r²SCAN predicts that monoclinic Ca8Pd2Au (Cm) has a mean Bader basin volume (Ca) of 21.4 Å³, a mean Bader basin volume (Pd) of 58.4 Å³ and a mean Bader basin volume (Au) of 58.1 Å³.